Computed values

compound; symmetry; theory; shear modulus [GPa]; modulus of elasticity [GPa]; Poisson's ratio (μ); D_calc [g/cm³]; bulk modulus B [GPa]; universal anisotropy index A^U
Sc6Ir5; Immm; r²SCAN; 65.3; 171; 0.31; 10.4; 149; 0.12
hexagonal Y₃RhIrPtZn₃; P6̄, no. 174; r²SCAN; 34.8; 94.6; 0.36; 9.22; 113; 0.70